Relaxed structures from a DFT study of interstitial Zn at the Al core of the 30° Shockley partial in AlAs (F-43m)

They can include metastable forms and reference structures, such as a clean host or a free molecule. Learned potentials proposed many of the starting structures, and made any amorphous part.

The defect in the dipole's cell (Al288As288Zn), relaxed in r2SCAN:
577
Lattice="21.4726 -19.6914 0.9582 20.3661 19.6914 -0.876 0 0 16.0645" pbc="T T T"
As 12.513 9.418 -0.378
Al 14.849 10.237 -0.253
Al 28.766 10.239 -0.316
As 17.216 6.142 -0.208
As 24.184 6.133 -0.184
Al 26.495 6.95 -0.24
Al 19.54 6.954 -0.178
As 19.512 9.411 -0.188
As 26.463 9.406 -0.239
Al 21.831 10.226 -0.185
As 14.874 12.697 -0.225
Al 24.145 13.501 -0.177
As 21.833 12.684 -0.146
Al 17.204 13.514 -0.15
As 17.268 15.974 -0.057
As 24.17 15.96 -0.099
Al 15.236 0.418 0.035
Al 19.599 16.804 -0.038
As 12.991 -0.458 0.125
Al 26.9 -2.869 0.211
Al 13.013 -2.921 0.28
As 31.672 -3.663 0.362
Al 10.741 -6.305 0.465
Al 31.66 -6.138 0.489
As 10.777 -3.894 0.47
As 8.399 -7.011 0.593
Al 6.1 -2.898 0.712
Zn 34.097 -2.913 0.847
As 6.148 -0.425 0.851
Al 3.908 0.446 0.959
As 41.274 -0.421 1.071
Al 38.973 0.411 1.141
As 4.234 2.889 1.209
As 34.308 -0.38 1.329
Al 6.594 3.689 1.273
As 6.652 6.148 1.373
Al 34.554 3.76 1.482
As 34.587 6.208 1.516
As 32.242 3.042 1.629
Al 8.999 6.937 1.553
Al 11.353 10.26 1.614
As 11.438 2.821 1.663
As 13.706 6.14 1.707
Al 29.953 7.012 1.653
As 29.936 9.458 1.674
As 9.595 -0.611 1.756
As 30.169 -0.442 1.838
Al 13.762 3.682 1.781
Al 27.722 3.684 1.809
As 20.705 6.135 1.837
As 27.662 6.144 1.759
Al 16.038 6.957 1.787
Al 23.022 6.95 1.824
As 16.021 9.414 1.766
As 22.991 9.407 1.818
Al 18.348 10.232 1.819
Al 25.304 10.221 1.778
As 25.297 12.677 1.813
As 18.456 2.862 1.886
As 25.419 2.86 1.879
Al 20.773 3.679 1.894
As 18.363 12.691 1.858
Al 20.684 13.511 1.873
Al 23.056 16.805 1.937
As 23.254 -0.421 2.026
Al 18.606 0.41 2.047
Al 25.559 0.404 1.986
As 20.739 15.972 1.961
As 16.302 -0.413 2.097
Al 11.784 0.407 2.052
As 18.755 -16.814 2.215
Al 21.071 -15.985 2.173
As 21.141 -13.524 2.249
Al 21.138 -6.147 2.248
As 21.077 -3.69 2.176
Al 16.436 -2.87 2.207
Al 23.394 -2.875 2.176
Al 16.529 -12.683 2.31
Al 23.464 -12.706 2.256
As 16.53 -10.228 2.333
As 23.489 -10.245 2.282
Al 18.844 -9.417 2.286
Al 25.817 -9.43 2.323
As 18.821 -6.96 2.267
As 25.81 -6.968 2.293
As 14.137 -3.704 2.307
As 28.092 -3.685 2.262
Al 30.433 -2.878 2.293
Al 14.179 -6.163 2.35
Al 28.142 -6.149 2.359
Al 9.562 -3.012 2.396
Al 32.281 0.718 2.367
As 30.497 -10.278 2.465
Al 11.892 -9.447 2.465
As 11.878 -6.999 2.497
As 32.857 -6.96 2.524
Al 7.237 -6.202 2.612
Al 35.199 -6.144 2.742
As 7.252 -3.752 2.669
Al 7.498 0.418 2.737
As 35.263 -3.701 2.844
Al 37.589 -2.903 2.935
As 2.841 -0.421 2.976
Al 0.549 0.421 3.037
As 37.837 -0.438 3.138
Al 35.569 0.428 3.33
As 7.817 2.827 3.266
As 35.676 2.9 3.469
Al 33.433 7.004 3.543
Al 10.186 3.594 3.605
As 10.181 6.076 3.591
As 12.517 9.41 3.645
Al 31.145 3.838 3.671
As 31.101 6.269 3.66
Al 12.512 6.938 3.696
Al 28.776 10.25 3.696
As 14.941 2.858 3.828
As 28.896 2.856 3.798
As 17.21 6.134 3.809
As 24.19 6.137 3.828
Al 19.536 6.951 3.839
Al 26.5 6.96 3.771
As 19.514 9.41 3.827
As 26.469 9.417 3.774
Al 14.852 10.229 3.768
Al 21.834 10.229 3.831
As 14.876 12.689 3.799
Al 24.161 13.512 3.837
Al 29.029 0.379 3.915
As 21.946 2.859 3.909
Al 17.274 3.677 3.876
Al 24.253 3.68 3.879
As 21.845 12.69 3.869
Al 17.205 13.51 3.874
As 24.217 15.977 3.914
As 19.793 -0.418 4.046
As 26.715 -0.42 4.011
Al 22.091 0.405 4.022
As 17.275 15.97 3.978
Al 19.597 16.802 3.989
Al 15.08 0.411 4.072
As 22.22 -16.809 4.175
Al 17.616 -15.977 4.243
Al 24.55 -15.98 4.182
As 17.605 -3.694 4.211
As 24.573 -3.693 4.207
Al 19.912 -2.872 4.175
Al 26.897 -2.87 4.236
As 12.743 -0.426 4.189
As 17.673 -13.515 4.305
As 24.626 -13.52 4.267
Al 19.988 -12.698 4.265
Al 26.959 -12.705 4.329
As 20.002 -10.237 4.292
As 26.995 -10.24 4.344
Al 22.322 -9.422 4.286
As 15.352 -6.97 4.342
As 22.306 -6.963 4.264
Al 24.631 -6.152 4.286
Al 17.661 -6.149 4.277
Al 12.954 -2.88 4.3
As 13.068 -10.246 4.442
Al 15.374 -9.423 4.353
Al 29.332 -9.423 4.447
As 29.347 -6.946 4.392
As 31.72 -3.597 4.375
Al 10.686 -6.145 4.488
Al 31.683 -6.085 4.485
As 10.643 -3.654 4.501
As 8.392 -6.989 4.607
Al 6.172 -2.895 4.723
Al 34.109 -2.868 4.829
As 6.434 -0.43 4.817
Al 4.092 0.416 4.946
Al 32.291 0.68 4.946
As 41.226 -0.424 5.105
Al 38.934 0.413 5.181
As 4.265 2.873 5.216
As 34.415 -0.449 5.305
Al 6.612 3.68 5.272
As 6.662 6.144 5.377
Al 34.57 3.777 5.498
As 34.592 6.221 5.538
Al 9.004 6.939 5.562
Al 11.349 10.268 5.624
As 11.394 2.791 5.704
As 32.279 3.021 5.656
As 13.695 6.119 5.73
Al 29.944 7.026 5.682
As 29.932 9.468 5.694
Al 13.739 3.655 5.808
Al 27.714 3.683 5.794
As 27.658 6.146 5.769
Al 16.032 6.943 5.805
Al 23.023 6.949 5.837
As 16.021 9.402 5.783
As 22.99 9.405 5.833
Al 18.349 10.224 5.835
Al 25.303 10.218 5.792
As 25.292 12.672 5.833
As 30.271 -0.376 5.93
As 18.46 2.861 5.897
As 25.412 2.86 5.888
Al 20.777 3.679 5.906
As 20.707 6.134 5.85
As 18.37 12.683 5.874
Al 20.691 13.509 5.887
Al 23.068 16.81 5.941
As 16.321 -0.42 6.048
As 23.238 -0.422 6.047
Al 18.617 0.409 6.027
Al 25.539 0.403 6.002
As 20.753 15.97 5.973
As 18.75 -16.813 6.236
Al 21.067 -15.982 6.194
As 21.074 -3.69 6.198
Al 16.435 -2.875 6.206
Al 23.39 -2.875 6.194
As 21.14 -13.521 6.266
Al 16.535 -12.679 6.329
Al 23.462 -12.696 6.273
As 23.492 -10.236 6.297
Al 18.846 -9.415 6.306
Al 25.822 -9.421 6.341
As 18.82 -6.959 6.289
As 25.82 -6.958 6.308
Al 14.182 -6.168 6.35
Al 21.137 -6.147 6.267
As 14.138 -3.711 6.284
As 28.124 -3.667 6.273
Al 30.459 -2.809 6.307
Al 11.654 0.393 6.272
As 16.532 -10.224 6.356
Al 11.891 -9.45 6.449
As 11.88 -7.004 6.443
Al 28.153 -6.133 6.375
As 30.498 -10.275 6.479
As 32.841 -6.945 6.532
Al 7.233 -6.214 6.64
Al 9.534 -3.008 6.634
As 7.23 -3.768 6.723
Al 35.187 -6.159 6.757
As 35.232 -3.697 6.871
Al 37.584 -2.882 6.947
As 2.873 -0.413 6.925
Al 0.574 0.421 7.013
Al 7.365 0.444 6.96
As 37.772 -0.42 7.185
As 9.537 -0.602 7.257
Al 35.474 0.435 7.333
As 7.778 2.863 7.303
As 35.665 2.896 7.484
Al 10.164 3.614 7.635
As 10.173 6.091 7.608
Al 33.423 7.016 7.561
Al 31.112 3.779 7.661
As 31.106 6.227 7.665
Al 12.508 6.946 7.71
As 12.514 9.42 7.657
Al 28.765 10.241 7.716
As 14.965 2.859 7.842
As 28.85 2.888 7.81
As 17.219 6.138 7.825
As 24.183 6.134 7.845
Al 26.493 6.953 7.784
As 19.516 9.408 7.845
As 26.462 9.408 7.789
Al 14.852 10.23 7.78
Al 21.834 10.224 7.848
As 14.878 12.692 7.809
Al 29.017 0.436 7.876
As 21.941 2.857 7.925
Al 17.286 3.686 7.888
Al 24.251 3.677 7.894
Al 19.542 6.952 7.854
As 21.837 12.682 7.887
Al 17.211 13.509 7.883
Al 24.149 13.5 7.855
As 24.175 15.959 7.935
As 26.719 -0.411 8.008
Al 22.059 0.401 8.037
As 17.278 15.97 7.979
Al 19.609 16.805 7.997
As 19.752 -0.416 8.066
Al 15.236 0.417 8.067
As 22.229 -16.809 8.185
Al 24.56 -15.982 8.188
As 17.585 -3.688 8.228
As 24.582 -3.689 8.218
Al 19.896 -2.87 8.19
Al 26.907 -2.861 8.242
As 12.992 -0.459 8.156
Al 17.609 -15.985 8.263
As 17.671 -13.521 8.323
As 24.629 -13.522 8.274
Al 19.985 -12.701 8.283
Al 26.965 -12.715 8.339
As 20.004 -10.24 8.308
Al 22.324 -9.423 8.304
As 22.31 -6.964 8.28
Al 17.649 -6.146 8.294
Al 24.635 -6.148 8.301
Al 13.013 -2.921 8.312
As 26.996 -10.248 8.358
Al 15.362 -9.419 8.371
As 15.335 -6.962 8.362
As 29.342 -6.95 8.41
As 31.692 -3.598 8.401
As 13.045 -10.221 8.461
Al 29.331 -9.426 8.464
Al 10.741 -6.305 8.497
Al 31.674 -6.084 8.507
As 10.777 -3.893 8.503
As 8.399 -7.009 8.625
Al 6.104 -2.898 8.745
Al 34.049 -2.827 8.864
As 6.15 -0.425 8.884
Al 3.911 0.447 8.994
As 41.274 -0.421 9.106
Al 38.97 0.409 9.179
As 4.236 2.89 9.242
As 34.214 -0.382 9.279
Al 6.595 3.69 9.306
As 6.653 6.15 9.405
Al 34.545 3.755 9.514
As 34.582 6.205 9.547
Al 8.999 6.939 9.585
Al 11.348 10.268 9.642
As 11.439 2.821 9.695
As 32.232 3.037 9.656
As 13.707 6.138 9.739
Al 29.948 7.017 9.686
As 29.934 9.462 9.707
As 9.597 -0.612 9.79
Al 13.763 3.681 9.813
Al 27.706 3.702 9.828
As 27.654 6.158 9.786
Al 16.04 6.952 9.819
As 16.025 9.409 9.796
Al 25.305 10.22 9.809
As 25.298 12.676 9.846
As 30.074 -0.427 9.906
As 18.456 2.861 9.918
As 25.409 2.862 9.906
Al 20.774 3.677 9.925
As 20.707 6.133 9.87
Al 23.023 6.948 9.856
As 22.992 9.405 9.851
Al 18.351 10.228 9.851
As 18.367 12.687 9.89
Al 20.688 13.509 9.906
As 23.232 -0.423 10.048
Al 25.53 0.404 9.999
As 20.745 15.969 9.994
Al 23.061 16.804 9.969
As 16.303 -0.414 10.13
Al 11.786 0.407 10.085
Al 18.607 0.409 10.078
As 18.757 -16.817 10.25
Al 21.072 -15.986 10.208
As 21.072 -3.692 10.205
Al 16.436 -2.87 10.239
Al 23.388 -2.876 10.202
As 21.141 -13.525 10.282
Al 16.525 -12.687 10.343
Al 23.464 -12.706 10.288
As 23.489 -10.245 10.314
Al 18.842 -9.42 10.318
As 18.819 -6.963 10.298
As 25.81 -6.969 10.324
Al 21.135 -6.149 10.278
As 14.137 -3.703 10.34
As 28.095 -3.687 10.292
Al 30.419 -2.829 10.335
Al 32.204 0.68 10.288
As 16.528 -10.231 10.365
Al 25.818 -9.43 10.356
Al 14.178 -6.162 10.383
Al 28.14 -6.147 10.394
Al 9.563 -3.012 10.43
As 30.496 -10.275 10.498
Al 11.89 -9.445 10.499
As 11.877 -6.997 10.53
As 32.84 -6.944 10.549
Al 7.238 -6.203 10.645
As 7.254 -3.752 10.702
Al 35.186 -6.159 10.765
Al 7.5 0.418 10.77
As 35.236 -3.695 10.852
Al 37.591 -2.89 10.953
As 2.841 -0.422 11.009
Al 0.548 0.42 11.071
As 37.799 -0.431 11.166
Al 35.494 0.376 11.278
As 7.817 2.827 11.298
As 35.658 2.859 11.485
Al 10.187 3.594 11.637
As 10.181 6.076 11.621
Al 33.428 7.001 11.574
Al 31.134 3.831 11.696
As 31.097 6.263 11.69
Al 12.511 6.94 11.724
As 12.514 9.413 11.671
Al 28.776 10.25 11.731
As 28.867 2.891 11.823
As 17.212 6.133 11.842
Al 26.498 6.963 11.804
As 26.469 9.419 11.808
Al 14.85 10.228 11.792
As 14.872 12.687 11.819
Al 28.913 0.423 11.89
As 14.942 2.858 11.861
As 21.944 2.858 11.942
Al 17.275 3.676 11.909
Al 24.251 3.679 11.911
As 24.189 6.137 11.862
Al 19.537 6.95 11.872
As 19.515 9.409 11.861
Al 21.835 10.227 11.864
As 21.846 12.689 11.902
Al 17.201 13.509 11.899
Al 24.162 13.51 11.871
As 24.218 15.976 11.948
As 26.64 -0.426 12.036
As 17.265 15.969 11.997
Al 19.59 16.801 12.013
As 19.79 -0.419 12.08
Al 15.082 0.411 12.105
Al 22.088 0.404 12.054
As 22.221 -16.81 12.209
Al 24.55 -15.981 12.216
As 17.604 -3.695 12.243
As 24.56 -3.699 12.233
Al 19.91 -2.874 12.207
As 12.745 -0.425 12.222
Al 17.597 -15.994 12.271
As 17.664 -13.528 12.336
As 24.625 -13.521 12.299
Al 19.979 -12.706 12.297
As 19.997 -10.244 12.323
Al 22.318 -9.428 12.318
As 22.3 -6.969 12.295
Al 17.66 -6.151 12.309
Al 24.624 -6.157 12.317
Al 12.955 -2.88 12.333
Al 26.879 -2.871 12.257
Al 26.959 -12.706 12.362
As 26.994 -10.242 12.377
Al 15.372 -9.426 12.385
As 15.351 -6.972 12.374
As 29.344 -6.947 12.426
As 31.703 -3.585 12.415
As 13.066 -10.249 12.474
Al 29.33 -9.424 12.482
Al 10.687 -6.144 12.522
Al 31.676 -6.079 12.528
As 10.643 -3.653 12.534
As 8.392 -6.988 12.641
Al 6.172 -2.896 12.756
As 6.434 -0.43 12.85
Al 34.089 -2.874 12.883
Al 32.234 0.678 12.867
Al 4.092 0.414 12.978
As 41.21 -0.424 13.131
Al 38.913 0.411 13.209
As 4.264 2.871 13.249
As 34.36 -0.441 13.344
Al 6.611 3.678 13.304
As 6.661 6.141 13.409
Al 34.558 3.754 13.512
As 34.586 6.203 13.564
Al 9.003 6.935 13.594
As 11.394 2.791 13.737
As 32.265 2.993 13.677
Al 29.946 7.021 13.715
As 29.933 9.464 13.727
Al 11.347 10.266 13.654
Al 13.739 3.657 13.839
Al 27.704 3.695 13.829
As 13.694 6.121 13.759
As 27.655 6.154 13.805
Al 16.03 6.947 13.836
As 16.017 9.407 13.813
Al 25.303 10.216 13.828
As 30.181 -0.365 13.885
As 18.462 2.862 13.932
As 25.407 2.861 13.925
Al 20.778 3.678 13.942
As 20.708 6.134 13.885
Al 23.024 6.948 13.871
As 22.99 9.404 13.867
Al 18.346 10.227 13.866
As 18.364 12.687 13.903
As 25.292 12.671 13.867
Al 20.686 13.51 13.917
Al 25.521 0.405 14.045
As 20.745 15.971 14.001
Al 23.062 16.809 13.971
As 16.323 -0.42 14.083
As 23.226 -0.424 14.087
Al 18.62 0.409 14.063
Al 21.06 -15.985 14.224
As 21.071 -3.693 14.23
Al 16.436 -2.875 14.239
Al 23.387 -2.878 14.226
As 18.742 -16.816 14.265
As 21.135 -13.524 14.297
Al 23.458 -12.7 14.305
As 23.487 -10.24 14.329
Al 18.842 -9.42 14.337
As 18.817 -6.963 14.321
As 25.811 -6.964 14.339
Al 21.134 -6.15 14.299
As 14.139 -3.712 14.317
As 28.094 -3.673 14.295
Al 11.654 0.393 14.304
Al 16.528 -12.686 14.358
As 16.528 -10.231 14.387
Al 25.816 -9.427 14.373
Al 14.183 -6.169 14.382
Al 28.142 -6.141 14.406
Al 30.428 -2.832 14.356
As 30.496 -10.281 14.511
Al 11.891 -9.452 14.481
As 11.88 -7.005 14.476
As 32.841 -6.953 14.564
Al 7.232 -6.215 14.673
Al 9.534 -3.008 14.667
Al 35.188 -6.15 14.779
As 7.23 -3.768 14.756
As 35.226 -3.714 14.881
Al 37.556 -2.902 14.969
As 2.867 -0.414 14.954
Al 0.567 0.419 15.039
Al 7.365 0.443 14.992
As 37.768 -0.434 15.215
As 9.537 -0.602 15.288
As 7.778 2.862 15.336
Al 35.486 0.444 15.371
As 35.663 2.904 15.509
As 10.172 6.09 15.64
Al 33.425 7.008 15.589
Al 10.164 3.613 15.667
Al 31.117 3.765 15.689
As 31.11 6.215 15.697
Al 12.508 6.946 15.741
Al 32.322 -0.89 15.779
As 28.85 2.888 15.84
Al 29.006 0.44 15.9
As 14.965 2.86 15.874
Al 17.285 3.689 15.921
Al 24.253 3.677 15.933
As 26.719 -0.417 16.047
As 21.943 2.856 15.962
As 19.756 -0.416 16.104
Al 22.064 0.401 16.082
As 22.224 -16.812 16.214
Al 24.555 -15.986 16.218
Al 19.898 -2.871 16.225
Al 17.608 -15.981 16.292
As 24.624 -13.527 16.305
Al 19.984 -12.701 16.315
As 20.003 -10.24 16.34
Al 22.323 -9.424 16.336
As 22.308 -6.965 16.312
Al 24.632 -6.151 16.334
Al 17.649 -6.147 16.327
As 17.587 -3.688 16.262
As 24.576 -3.692 16.252
As 17.67 -13.519 16.354
Al 26.959 -12.724 16.371
As 26.986 -10.26 16.39
Al 15.362 -9.421 16.402
As 15.336 -6.964 16.394
As 29.323 -6.975 16.439
As 13.047 -10.228 16.491
Al 29.319 -9.444 16.495
